First-principles data

[r2SCAN meta-GGA] Mg4As2O (I4/mmm): arsenic 4s occupation number per atom = 1.8, occupied As 4s band centre relative to the VBM = -10.24 eV, arsenic 4p occupation number per atom = 5.0, occupied As 4p band centre relative to the VBM = -1.96 eV, oxygen 2p occupation number per atom = 5.5, occupied O 2p band centre relative to the VBM = -5.17 eV
[r2SCAN meta-GGA] tetragonal Mg₂Zr₂NiPtZn₂ (P-4m2): ε_2 at 0.5 eV excluding the intraband (Drude) term = 36, ε_2 at 0.75 eV excluding the intraband (Drude) term = 41, ε_2 at 1 eV excluding the intraband (Drude) term = 48, ε_2 at 1.25 eV excluding the intraband (Drude) term = 35, ε_2 at 1.5 eV excluding the intraband (Drude) term = 22, ε_2 at 2 eV excluding the intraband (Drude) term = 15
[r2SCAN meta-GGA] triclinic AgH₃C₅O₃S (P-1): ratio of bulk modulus to shear modulus = 2.30, speed of sound (longitudinal) = 3.33 km/s, transverse speed of sound = 1.75 km/s, average sound speed v_avg = 1.95 km/s, Debye temperature (Θ_D) = 261 K, κ_min = 0.76 W/m·K
[r2SCAN+rVV10] triclinic C₁₉H₁₅NO₂ (P-1): enthalpy of formation = -0.1 eV atom⁻¹
[r2SCAN meta-GGA] monoclinic ZnC₄O₄·2H₂O (C2/c): electron density-of-states effective mass = 15 m_0, effective DOS N_c (T = 300 K) = 1.4e+21 per cm³, gap to the next-higher conduction band = 0.00 eV, effective mass (holes) = 7.5 m_0, hole DOS effective mass = 8.0 m_0, effective density of states in the valence band at 300 K = 5.7e+20 per cm³
[r2SCAN+rVV10] C3H3CsN2O3S (P21/c): electron effective mass m* = 3.50 m_0
[r2SCAN meta-GGA] orthorhombic YbPdGe₂ (Immm): V/N = 19 A^3/atom
[r2SCAN meta-GGA] tetragonal ZrPd₆Sb (P4/mmm): volume-specific absorption cross-section σ_abs/V of a small sphere in H₂O (400–700 nm) = 11 μm²/μm³, volume-specific absorption cross-section σ_abs/V of a small sphere in H₂O (700–1350 nm) = 3.7 μm²/μm³
[r2SCAN meta-GGA] hexagonal CeZn₅ (P6/mmm): magnetic moment per atom = 0.0 μ_B/atom
[r2SCAN+rVV10 shifted to the HSE06 gap] monoclinic RbTl₂IF₂ (P2₁/m): b-axis refractive index at 589 nm = 2.07, refractive index at 589 nm in a direction 34° from the a axis = 2.09, principal index of refraction at λ = 589 nm with vibration direction 47° from c = 2.23
[r2SCAN meta-GGA] Cs4NaHg3F12 (Im-3m): logarithmic volume derivative of the magnetic moment = 0.15, bulk modulus of elasticity = 45.4 GPa
[r2SCAN meta-GGA] Sc2HfNi4Si4 (Immm): ε_2 at 0.5 eV excluding the intraband (Drude) term = 34, ε_2 at 0.75 eV excluding the intraband (Drude) term = 24, ε_2 at 1 eV excluding the intraband (Drude) term = 28, ε_2 at 1.25 eV excluding the intraband (Drude) term = 28, ε_2 at 1.5 eV excluding the intraband (Drude) term = 24, ε_2 at 2 eV excluding the intraband (Drude) term = 19
[r2SCAN+rVV10] CrSbS2 (Pc): ħω_p = 4.28 eV, root-mean-square Fermi velocity = 10.2 ×10⁵ m/s, product of resistivity and mean free path = 28.9 ×10⁻¹⁶ Ω m², minimum plasma frequency = 0.73 eV, largest principal value of ω_p = 5.44 eV, best-axis ρλ = 19.4 ×10⁻¹⁶ Ω m²
[HSE06 hybrid DFT] orthorhombic Na₃TaSe₂S₂ (Fmm2): calculated E_g = 2.7 eV
[r2SCAN+U shifted to the HSE06 gap] cubic CsUO₃ (Pm-3m): refractive index n (λ → ∞) = 2.10, high-frequency dielectric constant = 4.43, refractive index at 589 nm = 2.16, constringence = 26, threshold energy for direct absorption of 1 per micrometer = 4.60 eV, calculated absorption onset energy minus bandgap = 0.91 eV
[r2SCAN meta-GGA] ScAg3Al2 (P63/mmc) (remark: metallic, and in good metals electrons carry most of the heat): ratio of bulk modulus to shear modulus = 2.51, speed of sound (longitudinal) = 4.73 km/s, transverse speed of sound = 2.41 km/s, average sound speed v_avg = 2.70 km/s, Debye temperature (Θ_D) = 310 K, κ_min = 0.79 W/m·K